1. L21 NbRu2Al(1 1 0) surface, film thickness 6.5 Å: PET-OMAD-S (machine-learned potential) specific surface energy 2.69 J m⁻²
2. ZrTiN2 (P-6m2), neutral Ti vacancy, 36-atom cell: optB88-vdW density of states N(E) averaged over approximately EF ± 0.4 eV 0.318 states/eV per atom
3. NiAgCu2 (I-4m2), (100) surface, 7.4 Å film: EAM (force field) specific surface energy 1.34 J m⁻²
4. WGeSi, slab model of the (110) surface, ≈14-Å-thick layer: LDA calculated energy gap 0.00 eV
5. Sn4Ge2Se3Te3 (Pm): r2SCAN a-axis length 7.370 angstrom, b-axis lattice constant 4.256 angstrom, unit-cell parameter c 11.10 angstrom
6. C15 ZrZn2 (Fd-3m), neutral Zn vacancy (VZn), Zn-rich environment, 24 atoms per supercell: PET-MAD-S 1.6 (machine-learned potential) E_form 2.17 eV
7. copper(I) oxide(1 1 1) surface (Pn-3m), film thickness 7.3 Å: HSE03 (remark: doubtful: the step to a band edge, which was taken from another method's bands, may not hold here) calculated energy gap 1.66 eV [experiment: bulk Cu2O (Pn-3m): band gap 2.17 eV (0 K)]
8. VIr3 (I4/mmm): r2SCAN+SOC density of states N(E) averaged over approximately EF ± 0.4 eV 0.738 states/eV per atom
9. ordered Ge0.5Si2.5N4 (I-4), neutral Si vacancy (VSi) (site 2 of 2), 28-atom supercell: PBEsol total spin magnetic moment of the cell 4 μB, maximum atom-resolved spin moment 0.404 μB
10. corundum-type indium(III) oxide(0001) surface (R-3c), film thickness 4.9 Å: PBE mean NN distance 2.045 angstrom, film thickness (nucleus to nucleus) 3.178 angstrom, min. internuclear distance 2.011 angstrom
11. CdHgZnTe3 (Imm2): MACE-MPA-0 (machine-learned potential) lowest optical-branch frequency at the BZ center (negative for an imaginary mode) 27.32 cm-1
12. ordered AlP0.2Sb0.4As0.4 (Cm): PBEsol average distance between As and its 4 nearest neighbours 2.479 angstrom, average distance between Sb and its 4 nearest neighbours 2.635 angstrom